First-principles data

[PBEsol+D3] MgAgGaTe3 (magnesium silver gallium telluride) (space group Cm) (remark: doubtful: it includes the strain energy of another functional's geometry): formation energy per atom = -0.37 eV/atom
[DFT (r2SCAN)] Ag-Li compound Ag8Li (space group P-3m1), uniaxially strained by -1.5% along [0001]: density of electronic states g(E) within roughly 0.2 eV on either side of the Fermi level = 0.264 states/eV per atom, E_strained − E_unstrained = 1.554 meV/atom, tension-positive uniaxial stress = -1.827 GPa
[DFT (r2SCAN)] orthorhombic BaCu2Se2: optical absorption threshold at 10 per micron = 2.098 eV, reflectance (589 nm) = 31.00 %, RI at 589 nm = 3.441, k (589 nm) = 0.473, RI at 193 nm = 2.338, k (193 nm) = 1.867
[SevenNet-0 (machine-learned potential)] La2Ni4CuSi3 (lanthanum nickel copper silicide) (space group P-4m2), (110) biaxial strain, ε = -1%: E_strained − E_unstrained = 0.992 meV/atom, average in-plane normal stress (+ tensile, − compressive) = -0.971 GPa
[DFT (PBEsol)] RbCuCaS2 (rubidium copper calcium sulfide) (space group Cmme): calculated E_g^dir = 2.402 eV
[PBEsol+DMFT] Hf4TaNbSe6Te6 (space group P1): max. long-lived d moment (PM state) = 0.490 Bohr magnetons, max. d-shell μ_inst = 1.800 Bohr magnetons, quasiparticle mass renormalization = 1.143
[DFT (r2SCAN)] Pt-Co-Pd-Ni compound PtCo2PdNi4 (space group Pmmm), uniaxially strained by -1% along [100] (remark: doubtful: the cells may be in different spin or electronic states, so their differences needn't come from the stated change): net magnetization = 0.97 μB/atom
[SevenNet-0 (machine-learned potential)] Ti-Ta-Nb-Co compound Ti2TaNbCo12 (space group P4/mmm), uniaxially strained by -0.8% along [100]: E_strained − E_unstrained = 0.195 meV/atom, tension-positive uniaxial stress = -0.641 GPa
[DFT (r2SCAN)] TlNiGaF6 (thallium nickel gallium fluoride) (space group P312): calculated electronic band gap = 3.33 eV
[DFT (PBEsol)] Cr-Pt-Au compound Cr3PtAu4 (space group P2/m), uniaxially strained by +2.4% along [100]: a-axis length = 5.728 Å, b-axis length = 3.866 Å, c-axis length = 5.632 Å, ρ_calc = 15.16 g/cm3, average nearest-neighbour interatomic distance = 2.765 Å, shortest Pt nearest-neighbour distance = 2.795 Å
[mBEEF] NiAgCuAl (space group Pmmm), +3% biaxial strain in the (001) plane (remark: doubtful): E_strained − E_unstrained = 12.65 meV/atom
[DFT (r2SCAN)] tungsten carbide (space group P4/nmm): a-axis length = 3.033 Å, c-axis length = 4.558 Å, ρ_calc = 15.51 g/cm3, average nearest-neighbour interatomic distance = 2.167 Å, d_min(W–any atom) = 2.167 Å; vs experimental value: WC (α, hexagonal, P-6m2): density 15.7 g/cm³ (293 K)